Task: estimate the HSE06+D3 result for GaAlS3 [Cc].
Answer: computed bandgap energy 3.5 eV